Calculated properties

[r²SCAN] As1 Sb3 Zr5 (#193): E_form = -0.94 eV/atom